Calculated properties

Nb₂CN (space group R-3m), (10-10) surface, film 4.5 angstroms in thickness by LDA -> N(E) within ~0.2 eV of E_F 0.642 states/eV per atom
BaAl₄ (space group I4/mmm), (1 0 0) surface, film 9.0 angstroms in thickness by r2SCAN -> electron work function 3.50 eV
CuPt-ordered In₀.₅Al₀.₅P, (11-20) surface, film 8.0 angstroms in thickness by PBEsol -> electron affinity 4.18 eV
Ga₆Se₃TeS₂, freestanding sheet by PBEsol (remark: doubtful: the cell and its end members may not have kept one structure) -> ΔE_mix vs. isostructural 2D Ga₂SeS and 2D Ga₂SeTe -9.068 meV per atom